DFT results

## Be-Sn co-doped h-BN-like AlN (12.5% Be, 12.5% Sn of cation sites), constrained to be planar, fully relaxed, single Al36Be6Sn6N48 SQS
r²SCAN+rVV10 results
ECN(Al): 4.2
d_mean(Al), bond length: 1.926 angstrom
ECN(Sn): 4.5
d_mean(Sn), bond length: 2.058 angstrom
ECN(Be): 3.3
d_mean(Be), bond length: 1.822 angstrom

## amorphous Ga-Zn mixed oxide with a molar Ga-to-Zn ratio of 1:2, O atom (bonded to 1 Ga and 2 Zn; 3.42 Å from the defect) at interstitial H (charge -1; as a hydroxyl; nearest metals Zn at 2.4 Å, Ga at 2.6 Å, Zn at 2.6 Å, Ga at 2.6 Å and Zn at 3.0 Å)
r²SCAN results
remark: such values missed their lab check; a learned potential made the glass; metals trap two of the electrons, and in HSE06 such forms are almost never as stable as charge +1
¹⁷O NMR quadrupolar coupling parameter C_Q: 3.93 MHz
quadrupolar asymmetry: 0.49

## BaTiO3(001) slab in the tetragonal P4mm phase between two O-terminated RuO2(110) contacts held at equal potential, 11 cation planes thick, ending in TiO2, rutile RuO2 strained to fit the film, abrupt single-domain model, polarity named as it started, planes counted from the interface that the polarization points away from
r²SCAN+rVV10 results
remark: not checked against measurements; the film didn't stay uniform, so its phase and any polarization are only the starting ones
out-of-plane polar off-centering of cations relative to anions in cation plane 1: 0.22 angstrom
out-of-plane polar off-centering of cations relative to anions in cation plane 2: 0.20 angstrom
out-of-plane polar off-centering of cations relative to anions in cation plane 3: 0.08 angstrom
out-of-plane polar off-centering of cations relative to anions in cation plane 4: 0.07 angstrom
out-of-plane polar off-centering of cations relative to anions in cation plane 5: 0.08 angstrom
out-of-plane polar off-centering of cations relative to anions in cation plane 6: 0.07 angstrom

## an O vacancy near the interface of HfO2 on Si(001), 2.7 Å into the amorphous HfO2 from interface 1, the upper (001) face of Si against HfO2, total charge 0, reaction: the O vacancy + H2 → 2 H on its cations
RPBE results
remark: one path at one site in one model; the H2 is bound to the site; a doubtful saddle; no saddle lies above both ends; not checked against measurements
E_TS − E(site⁰) − E(H2, gas): 0.94 eV

## PtSSe (S-Pt-Se from the bottom) on GaS bilayer with the GaS layer on AbbA and the PtSSe layer on BaC sites, stacking sequence read from the bottom up, capital letters denote anions, lattice-matched by strain
rev-vdW-DF2 results
remark: not checked against measurements
VBM energy with the top-side vacuum level set to zero: -5.433 eV
conduction band edge E_c relative to the vacuum level on the upper side: -4.288 eV

## Langmuir–Hinshelwood step RuCl4* + Zn* → RuCl3* + ZnCl* on the (0001) surface of Ru precovered with 15.7 Zn per nm², A = 1.02 nm²
harmonic transition-state theory on RPBE//rev-vdW-DF2 results
remark: the path's real top is probably higher; the barrier may be too low, as DFT didn't follow the whole path; only an estimate, as no saddle converged; may be too fast, as any rise to the separated fragments isn't counted
common logarithm of the rate constant of the forward reaction in s⁻¹ per site, at 200 °C and unit coverages: 13.0
common logarithm of the rate constant of the forward reaction in s⁻¹ per site, at 300 °C and unit coverages: 13.1
common logarithm of the rate constant of the forward reaction in s⁻¹ per site, at 400 °C and unit coverages: 13.1

## amorphous In-Ga-Zn oxide (In:Ga:Zn = 1:3:2), O atom (neighbours Ga at 1.88 Å (which has 4 O), Ga at 1.90 Å (3 O), Ga at 1.91 Å (4 O); 1.79 Å from the defect) at an O vacancy (charge +1; the missing O was bonded to 3 Ga; nearest metals Ga at 2.1 Å, Ga at 2.5 Å, Ga at 2.6 Å, Zn at 2.7 Å and Ga at 3.5 Å)
HSE06 on r²SCAN geometries results
remark: a learned potential made the glass; this form is never the stable one in HSE06
s contribution to the local spin moment in the PAW sphere: 0.009 electrons
p-orbital spin population in the atom's PAW sphere: 0.056 electrons

## cubic Y2O3, missing Y atom, Y site in a shell of 6 O, mean radius 2.28 Å, charge states -1 and -2 with net moments of 0 μB and 1 μB respectively, the -1 state being metastable
DD-r²SCAN results
remark: one charge is never the lowest (negative U); a lower electronic state was found; one charge would lose its carrier to a band; such values missed their lab check
reorganisation energy λ for q = -1, starting at the q = -2 equilibrium geometry: 0.63 eV
Huang–Rhys factor S for relaxation in charge state -1 from the geometry of charge state -2: 19
ħΩ (charge -1, -1/-2 configuration coordinate): 22 meV
reorganisation energy λ for q = -2, starting at the q = -1 equilibrium geometry: 1.21 eV
Huang–Rhys factor S for relaxation in charge state -2 from the geometry of charge state -1: 31
ħΩ (charge -2, -1/-2 configuration coordinate): 34 meV

## orthorhombic Si2CN4 in Aea2, substitutional Sc on the C site, using elemental reference phases for the atomic chemical potentials
r²SCAN with HSE06 band edges results
remark: not converged with the cell's size; not checked against measurements
defect formation energy with E_F halfway between the VBM and CBM: 0.56 eV
equilibrium charge state for a mid-gap Fermi level: 0.00 e

## atomic Cl adsorbed on Co/Si-terminated CoSi(100) precovered with 0.6 iPr-dad per nm², 1.56 nm² cell, iPr-dad: 1,4-diisopropyl-1,4-diazabutadiene
rev-vdW-DF2 results
d(Cl_ads–Co_surf), shortest: 2.22 angstrom

## ordered In0.5Ga0.5As, recoiling In atom, CuAu-ordered zinc blende, PKA bonded to 4 As, 144-atom supercell, 0 K, recoil along [1 0.68 -0.52], 62° from the nearest bond direction, impact parameter 1.3 Å to the As atom 4.7 Å ahead
r²SCAN molecular dynamics results
remark: not checked against measurements; from the kinematics of one head-on collision with a free atom
minimum incident H ion energy to transfer the threshold displacement energy (any surviving defect): 301 eV
minimum incident He ion energy to transfer the threshold displacement energy (any surviving defect): 79.9 eV
minimum incident B ion energy to transfer the threshold displacement energy (any surviving defect): 33.1 eV
minimum incident F ion energy to transfer the threshold displacement energy (any surviving defect): 21.3 eV
minimum incident Ar ion energy to transfer the threshold displacement energy (any surviving defect): 13.6 eV
minimum incident As ion energy to transfer the threshold displacement energy (any surviving defect): 10.9 eV

## amorphous In-Ga oxide (In:Ga = 3:1), Ga atom (neighbours O at 1.86, 1.88, 1.90, 2.00 and 2.15 Å; nearest metal Ga at 2.96 Å; 2.19 Å from the defect) at an O vacancy (charge +2; the missing O was bonded to 3 In and 1 Ga; nearest metals In at 2.0 Å, In at 2.0 Å, Ga at 2.2 Å, In at 2.6 Å and Ga at 3.7 Å)
HSE06 ΔSCF on r²SCAN geometries results
remark: not checked against measurements; a learned potential made the glass; without the cell's charged background, about 0.2 eV higher per unit of positive charge
ΔE_B(Ga 2p) with respect to the pristine-film Ga average: 0.08 eV